{"compound": "WSSe", "system": "2D slab, biaxial in-plane strain ε = -1.6%", "method": "PBEsol", "lowest q = 0 optical phonon frequency ν_opt (minus sign if imaginary) [cm-1]": 203.5}